Ga3Sc2YN6 in Cm, no. 8; r2SCAN meta-GGA; mean atomic volume: 11.3 Å^3/atom
RbCl in Pm-3m, no. 221, +1% biaxial strain in the (110) plane, other dimensions held; HSE06@PBE; computed E_gap: 6.33 eV; vs experiment: unstrained RbCl (Fm-3m): band gap = 8.3 eV